amorphous HfO2 between TaN(001) electrodes with 4.8 more O per nm², Ta atom (bonded to 5 N at 2.17 to 2.27 Å and 1 Ta at 2.85 Å; 2.1 Å from the defect's centre; 4.5 Å into the electrode from the electrode's other outer plane) at an N vacancy (4.4 Å into the electrode from the electrode's outer plane) in a stack | PBEsol ΔSCF on r2SCAN geometries (remark: atoms' shifts narrowly missed their lab check; one small model of the interface; the stack has a lower, rebuilt form) | core-level Ta 4f binding-energy shift (relative to the same atom without the defect) -0.57 eV | initial-state part of the Ta 4f shift (relative to the same atom without the defect) -0.70 eV | final-state (screening) part of the Ta 4f shift (relative to the same atom without the defect) 0.13 eV
monoclinic HfO2 (P21/c), Ta on Hf's site next to interstitial H, charge 0, atom: Ta with 1 H at 1.73 Å and 7 O at 1.97 to 2.29 Å, part of the defect | PBEsol ΔSCF on r2SCAN geometries (remark: such values missed their lab check, which had only other elements; the frozen core may make Ta's shifts 10 to 20% too large) | core-level Ta 4f binding-energy shift (relative to Ta on Hf's site at charge +1) -1.08 eV